Pb_Ga in Fe3Ga (No. 223) (1-in-8 replacement) was studied in GGA-PBEsol, where its a-axis lattice constant equals 4.568 Å, its average distance from the dopant site to its 12 nearest neighbors equals 2.666 Å and its change in cell volume per atom equals 2.634 %.
Within HSE06, the (10-10) surface of Y2Ni3Cu (P63/mmc) (8.8 Å film) is found to have a theoretical electronic band gap of 0.00 eV.
As substituting for Ge (site 1 of 3) in Sn3Ge3Si10 (Cm) (1 in 6) was studied in HSE06 (remark: doubtful: it includes the strain energy of another functional's geometry), where its ΔE_sub equals 0.38 eV.
A neutral Hf vacancy (3-fold site) in Hf4C3S (R-3m) (32-atom cell) was studied in r²SCAN, where its mean outward relaxation of the nearest neighbours around the defect equals 0.104 Å and its max. displacement of host atoms equals 0.104 Å.
Within r²SCAN, Te_I in TlBr2I (No. 194) (1-in-8 replacement) is found to have a ΔE_sub of 1.08 eV.
Te_Pd^{0} in TiPdTe4 (No. 164) (24-atom simulation cell, with respect to the elemental phases) was studied in PET-OMat-S (machine-learned potential) (remark: doubtful: it includes the strain energy of another functional's geometry), where its E_form equals 1.72 eV.
A sheet of WMoSeTe3 was studied in GGA-PBEsol (remark: doubtful), where its ionization potential (IP) equals 5.05 eV.
Within rMS-RPBEl, TaNbMoCr(1 1 0) surface (No. 216) (film thickness 8.9 Å) is found to have a theoretical electronic band gap of 0.00 eV.